Calculated properties

[harmonic transition-state theory on RPBE//rev-vdW-DF2] CH₃CHCH* → CH₃CCH* + H* on Co/Si-terminated CoSi₂(110): log10 k_fwd (s⁻¹) at 200 °C = 4.7, log10 k_fwd (s⁻¹) at 300 °C = 6.1, log10 k_fwd (s⁻¹) at 400 °C = 7.0, log10 k_b (s⁻¹ per site, unit coverages) at 300 °C = 7.8
[transition-state theory on optB88-vdW//r2SCAN+rVV10] OCH₃-functionalized α-cristobalite SiO₂(101) (4.9 groups nm⁻²), reaction OMe* + BuSH → SBu* + MeOH (BuSH = butanethiol), A = 1.63 nm², P = 10 Pa (remark: not checked against measurements): activation energy from the local Arrhenius slope for gaseous product desorption at 250 °C = 0.36 eV, 250 °C desorption rate constant of the gaseous product, as log10(k/s⁻¹) = 12.1
[PBEsol ΔSCF on r2SCAN+rVV10 geometries] amorphous InGaZnO4 with 6.9 OH per nm², O atom (bonded to C) of intact adsorbed CO, coverage 0.86 per nm² (remark: its lab check passed, but had no case like this; one small patch, and a learned potential made the glass; the surface is metastable, as it has a lower form; at best metastable, as a reacted form is lower; a bond of the surface opens): BE(O 1s) relative to E_vac of the surface prior to adsorption (single-line experimental calibration) = 536.34 eV, O 1s BE shift from the substrate signal = 1.70 eV
[r2SCAN+rVV10 with HSE06 band edges] 2H-MoS₂ (space group P6₃/mmc), cobalt atom occupying a molybdenum lattice site (remark: this method missed its lab check on levels): zero-phonon transition energy for electron capture by the q = 0 defect = 0.80 eV, Franck–Condon relaxation energy on electron trapping by the 0 charge state = 0.11 eV, average phonon energy ⟨ħω⟩ for electron trapping at a defect of charge 0 = 27 meV, lower limit of the Huang-Rhys parameter for electron capture at q = 0 = 4.0, classical barrier for nonradiative electron capture in the 0 charge state = 1.09 eV, photoluminescence linewidth at room temperature for recombination of a conduction-band electron with the defect in charge state 0 = 0.18 eV